DFT results

Q: What does a learned potential (on structures that it relaxed and DFT didn't) give for LiTlO₂ (lithium thallium oxide) (No. 141) (ion: Li, by: vacancy, directions: 1)?
A: The diffusion barrier of lithium vacancies along the easiest route, computed with a machine-learning force field (MLFF) is 0.35 eV.